Al(CH3)3Cl* + Ir(CO)3* → Ir(CH3)(CO)3* + Al(CH3)2Cl* step on the (110) surface of IrAl with mixed Al/Ir termination / rev-vdW-DF2 (remark: this method puts whole depositions too far uphill) / reaction energy relative to isolated adsorbed species, without coadsorbate interactions: -0.86 eV
a-InGaO (In:Ga = 1:1), H atom (of a hydroxyl; nearest O at 0.971 and 2.23 Å; its O has Ga at 1.95 Å (which has 5 O), In at 2.09 Å (6 O), In at 2.49 Å (6 O)) at interstitial H (charge +1; as a hydroxyl; nearest metals Ga at 2.5 Å, Ga at 2.6 Å, In at 2.7 Å, In at 3.0 Å and In at 3.0 Å) / LAK on r2SCAN geometries (remark: such values missed their lab check, which had only other elements; a learned potential made the glass) / NQCC C_Q for ²H: 0.276 MHz / quadrupole asymmetry parameter η: 0.06
4H-SiC(0001) covered with H, reaction Al(CH3)3(g) + H* → Al(CH3)2* + CH4(g) (exchange with a surface group; the two bonds swap partners) at a surface Si atom, 0.98 nm² cell / ωB97M-V//r2SCAN+rVV10 (remark: not checked against measurements) / activation energy with respect to the adsorbed reactant: 1.89 eV / energy of the transition state above the separated reactants: 1.43 eV / energy barrier of the reverse surface reaction, from adsorbed products: 1.89 eV / energetic span of the reaction path, desorption included (largest rise from any state to a later one): 1.89 eV
hydroxylated bixbyite In2O3(111) with 3.4 bridging OH/nm², reaction O-H* + O-GaMe2* → (O)2GaMe* + CH4 (later ligand exchange; following O-H* + GaMe3 → O-GaMe2* + CH4; the grafted Ga is bonded to one O and one OH of the surface), 1.78 nm² cell / transition-state theory on ωB97M-V//r2SCAN+rVV10 (remark: r2SCAN+rVV10 missed its lab check on barriers; a lower path may exist; may be largely strain) / log10 of k in 1/s for the activated step at a temperature of 100 °C: -9.4 / log10 of k in 1/s for the activated step at a temperature of 200 °C: -4.7 / log10 of k in 1/s for the activated step at a temperature of 300 °C: -1.7 / log10 of k in 1/s for the activated step at a temperature of 400 °C: 0.5
otherwise H-terminated Si(110), reaction Si3H8(g) → Si2H5* + SiH3* (dissociative adsorption) at two top atoms that surface each other across a trough (bare Si and bare Si), 1.25 nm² cell / HSE06-D3(BJ)//r2SCAN+rVV10 (remark: not checked against measurements) / adsorption energy before reaction, E(adsorbed) − E(separated): -0.62 eV / overall reaction energy, from the separated reactants to the product: -2.82 eV
alpha-Al2O3 in R-3c, interstitial C, charge +3, spin 1/2, about C1 symmetry, nucleus: O with 4 Al at 1.86 to 1.98 Å, 2.44 Å from the atom with the most spin / HSE06 (remark: a lower, rearranged state exists) / ¹⁷O Fermi contact term: -15.6 MHz / oxygen-17 anisotropic hyperfine constant b, defined by A∥ = a + 2b: -6.71 MHz / ¹⁷O quadrupole coupling constant: 2.63 MHz / η: 0.36 / Voronoi atomic spin population ρ: 0.038 electrons / PAW-sphere s spin population of the atom: 0.002 electrons
CH2CCC adsorbed on Ru(0001) / rev-vdW-DF2 (remark: this method missed its lab check) / E_form using CH4 gas and H2 gas as references: 4.48 eV
gaseous LaCl2I, name: dichloroiodolanthanum / ωB97X-D3(BJ) / harmonic wavenumber of normal mode 2 of 6 in order of increasing frequency: 48 1/cm / harmonic wavenumber of normal mode 3 of 6 in order of increasing frequency: 62 1/cm / harmonic wavenumber of normal mode 4 of 6 in order of increasing frequency: 199 1/cm / harmonic wavenumber of normal mode 5 of 6 in order of increasing frequency: 333 1/cm / harmonic wavenumber of normal mode 6 of 6 in order of increasing frequency: 347 1/cm
RhAl in Pm-3m, randomly distributed substitutional Al on Rh sites, 11.8 per 100 lattice sites, or 24% of the Rh sites / PBEsol (remark: a cell changed shape, which a film might not allow) / g(EF), electronic density of states per atom at the Fermi level: 0.37 states/(eV atom)
[MoO2(O2)2]²⁻ + H2O2 ⇌ [MoO(O2)3]²⁻ + H2O in water, ligand, in any protonation state: peroxide / PBE0-D3(BJ)/SMD//B3LYP-D4 with 12 explicit outer waters (remark: not checked against measurements, and ωB97M-V/SMD's mean absolute error on binding constants is 1.8 log units) / log Keq at 25 °C: -0.6
Se-site Ga in free-standing 2H-MoSe2 single layer / HSE06 (remark: not checked against measurements) / formation enthalpy of the neutral defect relative to solid Ga and solid Se: 3.06 eV
monoclinic ZrO2(010) between TiN(001) electrodes with 5.5 more O per nm², Zr atom (bonded to 6 O at 2.00 to 2.46 Å and 1 Cl at 2.47 Å; bonded to the added Cl; 3.4 Å into the monoclinic ZrO2(010) from the electrode's outer plane) at Cl on O's site (2.1 Å into the monoclinic ZrO2(010) from the electrode's outer plane) in a stack / PBEsol ΔSCF on r2SCAN geometries (remark: atoms' shifts narrowly missed their lab check; one small model of the interface; a final state screened by an electron from the metal, up to 1 eV under the poorly screened one; the shift's zero is unsure by a few tenths of an eV) / Zr 3d BE shift (zero at the mean line of defect-free monoclinic ZrO2(010), 3–5.5 Å from the metal): -0.07 eV / initial-state term of ΔEB(Zr 3d) relative to the mean EB at 3–5.5 Å from the metal in defect-free monoclinic ZrO2(010): 0.17 eV / final-state term of ΔEB(Zr 3d) relative to the mean EB at 3–5.5 Å from the metal in defect-free monoclinic ZrO2(010): -0.24 eV
m-HfO2, Hf_i defect, in its lowest form at each charge / HSE06 (remark: the supercell may bias an open shell's anisotropy; not checked against measurements) / CTL (+3/+2) referenced to the valence band edge, cell volume changed hydrostatically by -1.5%: 3.902 eV / CTL (+3/+2) referenced to the valence band edge, cell volume changed hydrostatically by +1.5%: 4.034 eV / ε(+3/+2) − E_VBM at -2% biaxial (001) strain: 3.915 eV / (+3/+2) charge transition level above the VBM at -1% strain under uniaxial stress along [100]: 3.936 eV / (+3/+2) charge transition level above the VBM at +1% strain under uniaxial stress along [100]: 3.979 eV
AlMe3 adsorbed on Pt(111), with a quarter layer of O in fcc hollows (2×2), coverage 0.94 per nm², reacted: split into AlC2H6 (on O and Pt) and CH3 (on O), 1 Al-C bond opened / r2SCAN+rVV10 (remark: not checked against measurements; counts from the monomer, though the vapour can be largely dimers; other products may be lower) / reactive adsorption energy from the gas (negative if exothermic): -4.02 eV
an O vacancy in amorphous In-Ga-Zn oxide (In:Ga:Zn = 1:4:1), mean over samples / HSE06 (relaxed in HSE06) + transition-state theory with r2SCAN prefactors (remark: a learned potential made the glass; not checked against measurements) / log10 defect diffusivity (cm²/s), 100 °C, EF at conduction band minimum, trapping at q = 0: -26.1 / log10 defect diffusivity (cm²/s), 200 °C, EF at conduction band minimum, trapping at q = 0: -20.8 / log10 defect diffusivity (cm²/s), 300 °C, EF at conduction band minimum, trapping at q = 0: -17.3 / log10 defect diffusivity (cm²/s), 400 °C, EF at conduction band minimum, trapping at q = 0: -14.8
cubic diamond (C), H_i defect, charge 0, spin 1/2, about D3d symmetry, nucleus: C with 4 C at 1.48 to 1.55 Å, 1.48 Å from the atom with the most spin, mean of 6 alike / r2SCAN on HSE06 geometries / Voronoi atomic spin population ρ: -0.007 electrons